r²SCAN predicts that monoclinic MgBe₂Se₃ (Cc, no. 9) has a lattice thermal conductivity along a at 300 K by the Boltzmann equation in r2SCAN of 20.05 W/(m K), a lattice thermal conductivity along b at 300 K by the Boltzmann equation in r2SCAN of 18.99 W/(m K), a lattice thermal conductivity along c at 300 K by the Boltzmann equation in r2SCAN of 19.33 W/(m K), a free path beyond which half of the heat is carried at 300 K by the Boltzmann equation in r2SCAN of 150.4 nm, a mean lattice thermal conductivity with one isotope of each element at 300 K by the Boltzmann equation in r2SCAN of 21.55 W/(m K) and a share of the heat-carrying phonons' scattering that is by four-phonon collisions at 300 K by the Boltzmann equation in r2SCAN of 6.0 %.
r²SCAN predicts that tetragonal Mg₂Zn₃SeS₄ (I4̄m2, no. 119) has a lattice thermal conductivity along a at 300 K by the Boltzmann equation in r2SCAN of 15.81 W/(m K), a lattice thermal conductivity along b at 300 K by the Boltzmann equation in r2SCAN of 15.81 W/(m K), a lattice thermal conductivity along c at 300 K by the Boltzmann equation in r2SCAN of 8.76 W/(m K), a free path beyond which half of the heat is carried at 300 K by the Boltzmann equation in r2SCAN of 108.7 nm, a mean lattice thermal conductivity with one isotope of each element at 300 K by the Boltzmann equation in r2SCAN of 14.14 W/(m K) and a share of the heat-carrying phonons' scattering that is by four-phonon collisions at 300 K by the Boltzmann equation in r2SCAN of 11.7 %.
r²SCAN gives rhombohedral PdSnF₆ (R3̄, no. 148) (remark: without scattering by spins) a lattice thermal conductivity along a at 300 K by the Boltzmann equation in r2SCAN of 4.77 W/(m K), a lattice thermal conductivity along b at 300 K by the Boltzmann equation in r2SCAN of 4.77 W/(m K), a lattice thermal conductivity along c at 300 K by the Boltzmann equation in r2SCAN of 6.71 W/(m K), a mean lattice thermal conductivity with one isotope of each element at 300 K by the Boltzmann equation in r2SCAN of 5.44 W/(m K) and a lattice thermal conductivity in its best direction at 300 K by the Boltzmann equation in r2SCAN of 6.71 W/(m K).
r²SCAN gives Al4B6O15 (R3) a lattice thermal conductivity along a at 300 K by the Boltzmann equation in r2SCAN of 10.72 W/(m K), a lattice thermal conductivity along b at 300 K by the Boltzmann equation in r2SCAN of 10.72 W/(m K), a lattice thermal conductivity along c at 300 K by the Boltzmann equation in r2SCAN of 24.16 W/(m K), a free path beyond which half of the heat is carried at 300 K by the Boltzmann equation in r2SCAN of 84.1 nm, a mean lattice thermal conductivity with one isotope of each element at 300 K by the Boltzmann equation in r2SCAN of 15.26 W/(m K) and a share of the heat-carrying phonons' scattering that is by four-phonon collisions at 300 K by the Boltzmann equation in r2SCAN of 4.7 %.
r²SCAN+rVV10 predicts that cubic HgCd₃Te₄ (P4̄3m, no. 215) has a lattice thermal conductivity along a at 300 K by the Boltzmann equation in r2SCAN of 1.24 W/(m K), a lattice thermal conductivity along b at 300 K by the Boltzmann equation in r2SCAN of 1.24 W/(m K), a lattice thermal conductivity along c at 300 K by the Boltzmann equation in r2SCAN of 1.24 W/(m K), a free path beyond which half of the heat is carried at 300 K by the Boltzmann equation in r2SCAN of 14.3 nm, a mean lattice thermal conductivity with one isotope of each element at 300 K by the Boltzmann equation in r2SCAN of 1.25 W/(m K) and a share of the heat-carrying phonons' scattering that is by four-phonon collisions at 300 K by the Boltzmann equation in r2SCAN of 37.4 %.
r²SCAN+rVV10 gives tetragonal CuCd₂GaTe₄ (I4̄2m, no. 121) a lattice thermal conductivity along a at 300 K by the Boltzmann equation in r2SCAN of 4.57 W/(m K), a lattice thermal conductivity along b at 300 K by the Boltzmann equation in r2SCAN of 4.57 W/(m K), a lattice thermal conductivity along c at 300 K by the Boltzmann equation in r2SCAN of 3.82 W/(m K), a free path beyond which half of the heat is carried at 300 K by the Boltzmann equation in r2SCAN of 95.9 nm, a mean lattice thermal conductivity with one isotope of each element at 300 K by the Boltzmann equation in r2SCAN of 4.38 W/(m K) and a share of the heat-carrying phonons' scattering that is by four-phonon collisions at 300 K by the Boltzmann equation in r2SCAN of 18.5 %.
r²SCAN predicts that cubic CoScTe (F4̄3m, no. 216) has a lattice thermal conductivity along a at 300 K by the Boltzmann equation in r2SCAN of 15.01 W/(m K), a lattice thermal conductivity along b at 300 K by the Boltzmann equation in r2SCAN of 15.01 W/(m K), a lattice thermal conductivity along c at 300 K by the Boltzmann equation in r2SCAN of 15.01 W/(m K), a free path beyond which half of the heat is carried at 300 K by the Boltzmann equation in r2SCAN of 41.0 nm, a mean lattice thermal conductivity with one isotope of each element at 300 K by the Boltzmann equation in r2SCAN of 15.73 W/(m K) and a share of the heat-carrying phonons' scattering that is by four-phonon collisions at 300 K by the Boltzmann equation in r2SCAN of 5.0 %.
r²SCAN+rVV10 predicts that 15R-zinc sulfide (R3m, no. 160) has a lattice thermal conductivity along a at 300 K by the Boltzmann equation in r2SCAN of 34.62 W/(m K), a lattice thermal conductivity along b at 300 K by the Boltzmann equation in r2SCAN of 34.62 W/(m K), a lattice thermal conductivity along c at 300 K by the Boltzmann equation in r2SCAN of 34.82 W/(m K), a free path beyond which half of the heat is carried at 300 K by the Boltzmann equation in r2SCAN of 339.2 nm, a mean lattice thermal conductivity with one isotope of each element at 300 K by the Boltzmann equation in r2SCAN of 38.70 W/(m K) and a share of the heat-carrying phonons' scattering that is by four-phonon collisions at 300 K by the Boltzmann equation in r2SCAN of 24.0 %. As measured, ZnS (cubic, F-43m) has a thermal conductivity of 26.6 W/(m K) (single crystal, 298 K). As measured, ZnS (wurtzite, P63mc) has a thermal conductivity of 27 W/(m K) (in the basal plane).
r²SCAN gives trigonal LuSnSbO₆ (P312, no. 149) a lattice thermal conductivity along a at 300 K by the Boltzmann equation in r2SCAN of 15.34 W/(m K), a lattice thermal conductivity along b at 300 K by the Boltzmann equation in r2SCAN of 15.34 W/(m K), a lattice thermal conductivity along c at 300 K by the Boltzmann equation in r2SCAN of 12.86 W/(m K), a free path beyond which half of the heat is carried at 300 K by the Boltzmann equation in r2SCAN of 77.1 nm, a mean lattice thermal conductivity with one isotope of each element at 300 K by the Boltzmann equation in r2SCAN of 14.64 W/(m K) and a share of the heat-carrying phonons' scattering that is by four-phonon collisions at 300 K by the Boltzmann equation in r2SCAN of 3.3 %.
r²SCAN gives rhombohedral Sr₂Zr₇O₁₆ (R3̄, no. 148) a lattice thermal conductivity along a at 300 K by the Boltzmann equation in r2SCAN of 5.67 W/(m K), a lattice thermal conductivity along b at 300 K by the Boltzmann equation in r2SCAN of 5.67 W/(m K), a lattice thermal conductivity along c at 300 K by the Boltzmann equation in r2SCAN of 6.72 W/(m K), a free path beyond which half of the heat is carried at 300 K by the Boltzmann equation in r2SCAN of 38.9 nm, a mean lattice thermal conductivity with one isotope of each element at 300 K by the Boltzmann equation in r2SCAN of 6.04 W/(m K) and a share of the heat-carrying phonons' scattering that is by four-phonon collisions at 300 K by the Boltzmann equation in r2SCAN of 3.5 %.
r²SCAN gives Sc2Zr5O13 (R3) a lattice thermal conductivity along a at 300 K by the Boltzmann equation in r2SCAN of 1.81 W/(m K), a lattice thermal conductivity along b at 300 K by the Boltzmann equation in r2SCAN of 1.81 W/(m K), a lattice thermal conductivity along c at 300 K by the Boltzmann equation in r2SCAN of 2.10 W/(m K), a free path beyond which half of the heat is carried at 300 K by the Boltzmann equation in r2SCAN of 15.4 nm, a mean lattice thermal conductivity with one isotope of each element at 300 K by the Boltzmann equation in r2SCAN of 1.91 W/(m K) and a share of the heat-carrying phonons' scattering that is by four-phonon collisions at 300 K by the Boltzmann equation in r2SCAN of 18.8 %.
r²SCAN gives chalcopyrite MgSnAs₂ (I4̄2d, no. 122) a lattice thermal conductivity along a at 300 K by the Boltzmann equation in r2SCAN of 13.70 W/(m K), a lattice thermal conductivity along b at 300 K by the Boltzmann equation in r2SCAN of 13.70 W/(m K), a lattice thermal conductivity along c at 300 K by the Boltzmann equation in r2SCAN of 14.47 W/(m K), a free path beyond which half of the heat is carried at 300 K by the Boltzmann equation in r2SCAN of 295.0 nm, a mean lattice thermal conductivity with one isotope of each element at 300 K by the Boltzmann equation in r2SCAN of 14.24 W/(m K) and a share of the heat-carrying phonons' scattering that is by four-phonon collisions at 300 K by the Boltzmann equation in r2SCAN of 10.1 %.